Simulation summary

Q: What does r²SCAN give for interstitial Au in wurtzite BeO in P63mc?
A: The distance from the Au atom to its nearest neighbour, O (charge +4) is 1.97 Å, the distance from the Au atom to its nearest neighbour, O (charge +3) is 1.88 Å, the distance from the Au atom to its nearest neighbour, O (charge +2) is 1.92 Å and the distance from the Au atom to its nearest neighbour, O (charge +1) is 1.89 Å.